Computed values

formula	system	functional	minimum nonbonded Zr(ads)···Cl(surf) distance [angstrom]	largest change in Zr-Cl bond length on adsorption [angstrom]
ZrCl4 on the (0001) face of β-Si3N4 with surface densities of 6.0 nm⁻² Cl and 6.0 nm⁻² NH	coverage 0.67 per nm², intact	r2SCAN+rVV10	4.33	0.004